At the HSE06 on r2SCAN geometries level, an In atom (neighbours O at 2.05, 2.07, 2.13, 2.29 and 2.45 Å; nearest metal Zn at 3.17 Å; 2.66 Å from the defect) at an O vacancy holding two H (charge +1; as two H on metals; the missing O was bonded to 1 Ga and 3 Zn; nearest metals Zn at 1.8 Å, Zn at 1.9 Å, Zn at 2.6 Å, Ga at 3.1 Å and In at 3.4 Å) in InGaZnO4 (amorphous) (remark: a learned potential made the glass; the structure isn't a minimum in HSE06; this form is never the stable one in HSE06) shows a net s spin on the atom (in its PAW sphere) of -0.003 electrons, a net p spin on the atom (in its PAW sphere) of -0.004 electrons and a net d spin on the atom (in its PAW sphere) of -0.001 electrons.
At the DFT (r2SCAN) level, an In atom (neighbours O at 2.00, 2.07, 2.12, 2.15, 2.34 and 2.45 Å; nearest metal In at 2.96 Å; 5.21 Å from the defect) at an O vacancy (charge +1; the missing O was bonded to 2 In and 1 Ga; nearest metals Ga at 1.8 Å, In at 2.2 Å, In at 2.6 Å, In at 3.2 Å and In at 3.4 Å) in indium gallium oxide (amorphous, 2 In per 1 Ga) (remark: a learned potential made the glass; it may ionize in a larger cell; this form is never the stable one in HSE06) shows a net s spin on the atom (in its PAW sphere) of 0.004 electrons, a net p spin on the atom (in its PAW sphere) of 0.002 electrons and a net d spin on the atom (in its PAW sphere) of 0.001 electrons.
At the HSE06 on r2SCAN geometries level, a Ga atom (neighbours O at 1.83 and 1.89 Å; H at 1.56 Å; nearest metal Zn at 2.54 Å; 1.56 Å from the defect) with the most spin in its sphere at an O vacancy holding one H (charge 0; as H on metal; the missing O was bonded to 1 Ga and 2 Zn; nearest metals Ga at 1.6 Å, Zn at 1.7 Å, Zn at 2.3 Å, Ga at 3.2 Å and Ga at 3.4 Å) in amorphous Ga-Zn oxide (Ga:Zn = 1:1) (remark: a learned potential made the glass; this form is never the stable one in HSE06) shows a net s spin on the atom (in its PAW sphere) of 0.040 electrons, a net p spin on the atom (in its PAW sphere) of 0.123 electrons and a net d spin on the atom (in its PAW sphere) of 0.014 electrons.
At the DFT (r2SCAN) level, a Ga atom (neighbours O at 1.85, 1.88, 1.91, 1.95 and 2.03 Å; nearest metal Ga at 2.85 Å; 5.25 Å from the defect) at an O vacancy holding one H (charge 0; as H on metal; the missing O was bonded to 3 Ga; nearest metals Ga at 1.8 Å, Ga at 2.2 Å, Ga at 2.2 Å, Ga at 3.0 Å and Ga at 3.2 Å) in Ga2O3 (amorphous) (remark: a learned potential made the glass; this form is never the stable one in HSE06) shows a net s spin on the atom (in its PAW sphere) of 0.003 electrons, a net p spin on the atom (in its PAW sphere) of 0.002 electrons and a net d spin on the atom (in its PAW sphere) of 0.001 electrons.